Calculated properties

With r2SCAN+rVV10, we obtain for bis(ethylcyclopentadienyl)ruthenium adsorbed on a full inhibitor layer of acetic acid (bound by AcOH → C2H3O2* + ½ H2; 7.4 per nm²), less one molecule per cell, on bare tungsten(110) (1.48 nm² cell) a shortest distance from the molecule's C to an inhibitor's C of 3.27 Å, a height of the precursor's Ru above the undisturbed layer's top heavy atom of 4.9 Å and a net Bader charge of the adsorbed molecule of 0.01 e.